Computed values

a-Si3N4 surface bearing 4.3 NH2 groups and 4.3 NH groups per nm², reaction C3H8Cl2NSi* + H* → C3H9Cl2NSi at a full inhibitor layer of trichloro(propyl)silane (bound by Si(nPr)Cl3 + H* → SiC3H7Cl2* + HCl; 2.6 per nm²), 1.16 nm² periodic slab model / transition-state theory on r2SCAN+rVV10 (remark: this method missed its lab check on layers' densities and losses; its edge-sharing tetrahedra may be unusually reactive; one patch of a glass that a learned potential made; other bonds change too; the slab has a lower form) / decadic logarithm of the reverse reaction rate constant, k in s⁻¹, at 250 °C 7.2 / Arrhenius activation energy for product desorption into the gas phase at 250 °C 0.80 eV / log10 of the product desorption prefactor in s⁻¹ (250 °C) 18.2 / 250 °C desorption rate constant of the gaseous product, as log10(k/s⁻¹) 10.5
amorphous SiO2 surface with an OH density of 4.1 nm⁻², reaction SiMe(NMe2)3 → SiC7H21N3(H)* (in which the surface's O-H bond parts, with what it took from the surface in brackets; SiMe(NMe2)3 = tris(dimethylamino)(methyl)silane), in-plane cell area 1.45 nm², pressure of the gas 10 Pa / transition-state theory on HSE06-D3(BJ)//r2SCAN+rVV10 (remark: r2SCAN+rVV10 missed its lab check on sticking probabilities; one patch of a glass that a learned potential made; the reference surface relaxed to a lower form; the slab has a lower form) / decadic logarithm of the reverse reaction rate constant, k in s⁻¹, at 250 °C 9.7